DFT results

[r²SCAN+D3(BJ)] InHS (P-1, no. 2), neutral V_H, 24 atoms/cell (remark: doubtful: differences from other cells or methods may come from unequal k-meshes, smearings or other settings): maximum local spin moment = 0.256 Bohr magnetons
[r2SCAN meta-GGA] RbKHgTe (F-43m, no. 216): a-axis length = 8.467 Å
[HISS] Cu2In2Sb (C2/m, no. 12), Ni_Cu, 1 of 12 replaced (remark: doubtful: it relaxed to a cell whose proportions differ from the given one's by over 8%): near-Fermi-level density of states (DOS, window half-width ≈ 0.4 eV) = 0.285 states/eV per atom
[HSE06 hybrid DFT] Ca2NiTe4O10Cl2 (P-1, no. 2), neutral V_Cl, 38 atoms/cell: average outward breathing displacement of the defect's nearest neighbours = -0.147 Å, largest atomic shift in the host crystal = 0.377 Å
[TM] InCuGa2O4 (C2/m, no. 12), neutral V_Cu, supercell size: 32 atoms, reference: pure elements (remark: doubtful: it includes the strain energy of another functional's geometry): formation enthalpy = 0.3 eV
[HSE06 hybrid DFT] ordered RuAs1.5P0.5 (Pm, no. 6) (remark: doubtful: the k-points may have missed a band edge, or a crossing of bands): theoretical largest energy gap near the Fermi level = 0.926 eV, theoretical energy separation between the highest filled and lowest empty states = 0.926 eV
[DFT (PBEsol)] La6ZnGa5 (Immm, no. 71), (100) surface plane, 7.9 Å thin film: surface energy σ = 1.0 J/m^2
[WC] Pt3Au (Pmmm, no. 47), (110) surface plane, 9.1 Å thin film (remark: doubtful: it includes the strain energy of another functional's geometry): surface energy σ = 1.6 J/m^2